Simulation summary

rhombohedral CoGaB₂O₆ (space group R3̄, rhombohedral), ferromagnetic (101̄0) planes stacked antiferromagnetically by DFT (PBEsol) => maximum site-projected spin moment 0.000 μ_B, total energy with respect to the ferromagnetically initialised solution -822.2 meV per Co atom